First-principles data

1. hydrogenated a-SiC containing 42 atom % H (Si$_{40}$C$_{44}$H$_{60}$ supercell), reaction Si-CH3 + HF → Si-F + CH4 of one molecule with one Si-CH3 bond, single typical site, bond length 1.88 Å, first shell of target Si: 4 C, of leaving C: 3 H and 1 Si, angles to the bond at C: 106°, 108°, 120°: r²SCAN+rVV10 (remark: the glass is a bond-switching model) zero-point correction ΔE$_{ZPE}$ for the intact molecule adjacent to the bond before reaction (vs. isolated molecule and pristine glass) 0.06 eV, zero-point energy (ZPE) contribution to the transition state energy, referenced to the isolated molecule and the empty glass -0.04 eV, ZPVE correction to the reaction energy (free molecule and guest-free glass as reactants, by-product released to the gas phase) 0.03 eV
2. organosilica glass (SiCOH) with equimolar CH3 and Si (model composition Si$_{22}$C$_{22}$O$_{33}$H$_{66}$), reaction Si-CH3 + H2O → Si-OH + CH4 of one molecule with one Si-CH3 bond, a single 1.85 Å bond, picked for its low TS energy, between the attacked Si (bound to 2 O, 2 C) and the leaving C (bound to 3 H, 1 Si, angles to the bond 111°, 111°, 113°): r²SCAN+rVV10 (remark: the glass is a bond-switching model) zero-point correction ΔE$_{ZPE}$ for the intact molecule adjacent to the bond before reaction (vs. isolated molecule and pristine glass) 0.08 eV, zero-point energy (ZPE) contribution to the transition state energy, referenced to the isolated molecule and the empty glass -0.01 eV, ZPVE correction to the reaction energy (free molecule and guest-free glass as reactants, by-product released to the gas phase) 0.02 eV
3. amorphous Si$_{44}$N$_{62}$H$_{26}$ (a model of SiN:H at 20 at.% H concentration), reaction Si-H + CH3OH → Si-OCH3 + H2 of one molecule with one Si-H bond, scissile bond 1.47 Å, one site picked for a low-lying TS, Si reaction center bound to 1 H and 3 N, departing H bound to 1 Si: r²SCAN+rVV10 (remark: the glass is a bond-switching model) zero-point correction ΔE$_{ZPE}$ for the intact molecule adjacent to the bond before reaction (vs. isolated molecule and pristine glass) 0.04 eV, zero-point energy (ZPE) contribution to the transition state energy, referenced to the isolated molecule and the empty glass -0.10 eV, ZPVE correction to the reaction energy (free molecule and guest-free glass as reactants, by-product released to the gas phase) -0.18 eV
4. organosilicate glass (SiCOH) with two methyl groups to three Si (modelled as Si27C18O45H54), reaction Si-O + HBr → Si-Br + H-O of one molecule with one Si-O bond, at one 1.62 Å bond picked as typical, with the attacked Si bonded to 3 O and 1 C, and the leaving O to 2 Si at an angle of 150° to the bond: r²SCAN+rVV10 (remark: the glass is a bond-switching model) zero-point correction ΔE$_{ZPE}$ for the intact molecule adjacent to the bond before reaction (vs. isolated molecule and pristine glass) 0.04 eV, ZPE(products) − ZPE(free reactant molecule) − ZPE(empty glass) 0.14 eV
5. amorphous SiO2 with one OH group to six Si (modelled as Si36O75H6), reaction Si-OH + HF → Si-F + H2O of one molecule with one Si-OH bond, at one 1.62 Å bond picked for a low transition state, with the attacked Si bonded to 4 O, and the leaving O to 1 H and 1 Si at an angle of 118° to the bond: r²SCAN+rVV10 (remark: the glass is a bond-switching model) zero-point correction ΔE$_{ZPE}$ for the intact molecule adjacent to the bond before reaction (vs. isolated molecule and pristine glass) 0.10 eV, ZPVE correction to the reaction energy (free molecule and guest-free glass as reactants, by-product released to the gas phase) 0.01 eV
6. hydrogenated amorphous silicon carbonitride (SiCN:H) with 39% H (modelled as Si36N22C28H54), reaction Si-CH3 + H2 → Si-H + CH4 of one molecule with one Si-CH3 bond, at one 1.87 Å bond picked for a low transition state, with the attacked Si bonded to 2 N and 2 C, and the leaving C to 3 H and 1 Si at angles of 109°, 110° and 114° to the bond: r²SCAN+rVV10 (remark: the glass is a bond-switching model) zero-point correction ΔE$_{ZPE}$ for the intact molecule adjacent to the bond before reaction (vs. isolated molecule and pristine glass) 0.05 eV, ZPVE correction to the reaction energy (free molecule and guest-free glass as reactants, by-product released to the gas phase) 0.17 eV
7. amorphous-phase SiO$_2$, reaction Si-O + H2 → Si-H + H-O of one molecule with one Si-O bond, one representative site, d(Si–O) = 1.63 Å, ∠Si–O–Si = 142°, attacked Si bound to 4 O, leaving O to 2 Si: r²SCAN+rVV10 (remark: a learned potential made the glass) zero-point correction ΔE$_{ZPE}$ for the intact molecule adjacent to the bond before reaction (vs. isolated molecule and pristine glass) 0.03 eV, zero-point energy (ZPE) contribution to the transition state energy, referenced to the isolated molecule and the empty glass 0.13 eV, ZPE(products) − ZPE(free reactant molecule) − ZPE(empty glass) 0.26 eV
8. amorphous Zr2Al2O7, reaction Al-O + H2O → Al-OH + H-O of one molecule with one Al-O bond, at one 1.81 Å bond picked for a low transition state, with the attacked Al bonded to 5 O, and the leaving O to 1 Al and 2 Zr at angles of 101° and 125° to the bond: r²SCAN+rVV10 (remark: a learned potential made the glass; other bonds change too) zero-point correction ΔE$_{ZPE}$ for the intact molecule adjacent to the bond before reaction (vs. isolated molecule and pristine glass) 0.16 eV